r2SCAN predicts that an In atom (bonded to 5 O; 2.95 Å from the defect) at interstitial H (charge +1; as a hydroxyl; nearest metals Zn at 2.4 Å, In at 2.6 Å, Zn at 2.6 Å, Zn at 2.8 Å and In at 2.9 Å) in amorphous InGaZnO4 of low density (5.24 g/cm³) (remark: such values missed their lab check, which had only other elements; a learned potential made the glass) has a C_Q(¹¹⁵In) of 125 MHz and an EFG tensor asymmetry of 0.36. transition-state theory on rev-vdW-DF2//r²SCAN+rVV10 gives the ligand transfer F* + Hhfac → hfac* + HF, which hands hfac to a top Si atom (originally bonded to 3 O and 1 F) on α-cristobalite SiO2(101) with 4.9 F per nm² (1.63 nm² cell) (remark: r2SCAN+rVV10 missed its lab check on barriers; the products lie above the transition state) a log10 of the reaction rate per free site (s⁻¹) from the gas at 1 Torr and 150 °C of -12.2, a log10 of the reaction rate per free site (s⁻¹) from the gas at 1 Torr and 250 °C of -10.1, a log10 of the reaction rate per free site (s⁻¹) from the gas at 1 Torr and 350 °C of -8.6, a log10 k (k in s⁻¹) at 150 °C, starting from the adsorbed state of -3.4, a log10 k (k in s⁻¹) at 250 °C, starting from the adsorbed state of -0.6 and a log10 k (k in s⁻¹) at 350 °C, starting from the adsorbed state of 1.3.